Calculated properties

Crystal; System; Theory; Remark; per-cell infrared absorption intensity for light polarized normal to the surface [km/mol]
alpha-quartz SiO2(0001) carrying 9.7 geminal silanols per square nanometre; "band of the rock of CH3 bonded to Si (mixed with the antisymmetric Si-C stretch of CH3 bonded to Si; the 2nd highest in wavenumber of 3 such; 2 modes per cell) at the reacting site after the step O-H* + SiMe3(NMe2) → O-SiMe3* + HNMe2, 1.4 nm² surface cell"; rev-vdW-DF2; "not checked against measurements; the product may have lower forms"; 5.6